First-principles data

Crystal; Case; Functional; Minimum interatomic distance between H of the adsorbed molecule and Ru of the substrate surface [Å]; sum of the Bader net atomic charges over the adsorbed molecule [e]
Ru(0001) with O adatoms occupying 25% of the hcp hollow sites in a (2×2) array; (dimethylamino)trimethylsilane adsorbed, 1.01 nm² supercell; r2SCAN+rVV10; 2.05; 0.13